Calculated properties

Calculations on the reaction O-H* + RuCpEt(CO)2 → O-RuEt(CO)2* + CpH (RuCpEt(CO)2 = dicarbonyl(cyclopentadienyl)(ethyl)ruthenium) on a-SiO₂ with a surface OH coverage of 4.1 per nm² (10 Pa gas pressure, 1.45 nm² cell) with transition-state theory on optB88-vdW//r2SCAN+rVV10 (remark: r2SCAN+rVV10 missed its lab check on sticking probabilities; one patch of a glass that a learned potential made; the adsorbed and transition states count from slightly different forms of the surface; the reference surface relaxed to a lower form; the slab has a lower form; with estimated vibrations) yield a log10[k(250 °C)/s⁻¹] for the adsorbed precursor state reacting of 0.9. Calculations on the reaction O-[C3H9Si]* + MoO2Cl2 → O-MoO2Cl* + [C3H9Si]Cl at a full inhibitor layer of hexamethyldisilazane (bound by SiMe3(NHSiMe3) + H* → SiC3H9* + SiC3H11N; 2.7 per nm²), less one molecule per cell, on amorphous Al2O3 with 7.2 OH per nm² (1.11 nm² cell, gas at 10 Pa) with transition-state theory on HSE06-D3(BJ)//r2SCAN+rVV10 (remark: not checked against measurements; one patch of a glass that a learned potential made; the slab has a lower form; with estimated vibrations) yield a log10[k(400 °C)/s⁻¹] for the adsorbed precursor state reacting of 1.3. With transition-state theory on rev-vdW-DF2//r2SCAN+rVV10, we obtain for the reaction Si-H* + Ru(EtCp)2 → Si-Ru(EtCp)* + EtCpH (Ru(EtCp)2 = bis(ethylcyclopentadienyl)ruthenium) at a full inhibitor layer of butylphosphonic acid (bound by BuPO3H2 + H* → PC4H10O3* + H2; 5.1 per nm²), less one molecule per cell, on Si(100)-(2×1):H with one H per dimer atom (10 Pa gas pressure, 1.18 nm² cell) (remark: not checked against measurements; a structure isn't fully relaxed; a surface atom is drawn up, over an unknown barrier; from a constrained structure, not a true saddle; its electronic state is in doubt; other bonds change too; with estimated vibrations) a log10[k(250 °C)/s⁻¹] for the adsorbed precursor state reacting of -50.1. With transition-state theory on optB88-vdW//r2SCAN+rVV10, we obtain for the reaction HfCp(NMe2)3 → Hf(C5H5)(NMe2)2* + NMe2* (HfCp(NMe2)3 = (cyclopentadienyl)tris(dimethylamido)hafnium) at a full inhibitor layer of butanethiol (bound by BuSH → C4H9* + S* + ½ H2; 2.7 per nm²) on bare W(110) (1.48 nm² cell, gas at 10 Pa) (remark: not checked against measurements; an unconfirmed saddle; the inhibitors move aside, over an unknown barrier; with estimated vibrations) a log10[k(250 °C)/s⁻¹] for the adsorbed precursor state reacting of -9.9.